DFT results

HSE06 hybrid DFT gives a defect pair of a Si vacancy and Ge replacing Si in beta-Si3N4 [P63/m, #176] (lowest-energy configuration for each charge state) (remark: the supercell may bias an open shell's anisotropy; it may have changed its form; not checked against measurements) a change in defect formation energy at -2% biaxial strain in the (001) plane for charge state -1, with the Fermi level at the VBM of -113 meV.

HSE06 hybrid DFT predicts that an O interstitial defect in 4H-SiC (lowest-energy configuration for each charge state) (remark: a charge isn't stable at this strain; not checked against measurements) has a change in defect formation energy at -2% biaxial strain in the (001) plane for charge state +1, with the Fermi level at the VBM of 605 meV.